r²SCAN gives Mn2La2O5 (Pbam, no. 55) (+4.5% shear, axes [001] and [010]) a max. atomic spin moment ms of 3.857 μB, an energy relative to the unstrained structure of 5.498 meV per atom and a shear stress of 3.030 GPa.
PET-OMAD-S (machine-learned potential) gives In5LiS4Se4 (P-42m, no. 111) (+2% [110] uniaxial strain) a mean atomic volume of 26.2 A^3/atom.
WC predicts that Mn3Sn (Pm-3n) (remark: not the ground state; doubtful: it includes the strain energy of another functional's geometry) has a formation energy per atom of 0.34 eV per atom.
r²SCAN gives PtAlW2 (Pmmm, no. 47) a theoretical E_gap of 0.00 eV.